Calculated properties

According to Boltzmann equation in r²SCAN+rVV10, ordered Mg0.25Cd0.75Sb2 in C222 (temperature: 300) has a Tr(κL)/3 at 300 K from DFT (r2SCAN) and the Boltzmann transport equation of 1.46 W/(m·K), a worst-direction phonon thermal conductivity kph at 300 K (Boltzmann transport, r2SCAN) of 1.14 W/(m·K), a ratio of largest to smallest principal lattice thermal conductivity at 300 K from the phonon Boltzmann equation at the r²SCAN level of 1.67, a mean relative spectral width of the phonon modes at 300 K from Boltzmann transport theory at the r²SCAN level of 2.30 % and a ratio of coherence conductivity κc to total lattice thermal conductivity κL at 300 K (BTE with the r2SCAN functional) of 6.68 %.